First-principles data

W2MoSe2Te4 (space group P-6m2), neutral Se monovacancy, 36-atom cell / HISS (remark: doubtful: the moment doesn't fit the electron count, so bands are partly filled on this k-mesh) / theoretical energy gap between occupied and unoccupied states: 0.000 eV / M_tot per cell: 1 Bohr magnetons / maximum spin magnetic moment on a single atom: 1.045 Bohr magnetons